{"compound": "CaCu₂O₃", "space_group": "Pmmn, #59", "system": "ε_[100] = -3%, uniaxial", "method": "SG4", "density of states within about 0.4 eV of the Fermi level [states/eV per atom]": 0.293, "energy relative to the unstrained cell [meV/atom]": 5.331, "uniaxial stress, positive in tension [GPa]": -4.064}
{"compound": "In₃AsSb₂", "space_group": "P3̄m1, #164", "system": "ε_[0001] = -1.6%, uniaxial", "method": "PBEsol", "density of states within about 0.4 eV of the Fermi level [states/eV per atom]": 0.530}
{"compound": "ScTi₂Cr₃", "space_group": "P4/mmm, #123", "system": "biaxial ε∥ = +3.6%, (001) plane", "method": "r2SCAN", "remark": "doubtful", "density of states within about 0.4 eV of the Fermi level [states/eV per atom]": 0.767, "spin polarisation near the Fermi level [%]": -43.24, "largest spin moment on one atom [μB]": 3.528}
{"compound": "BaCa₂CuSi₂O₈", "space_group": "P3̄m1, #164", "method": "r2SCAN", "density of states within about 0.4 eV of the Fermi level [states/eV per atom]": 0.180, "spin polarisation near the Fermi level [%]": -100, "largest spin moment on one atom [μB]": 0.733}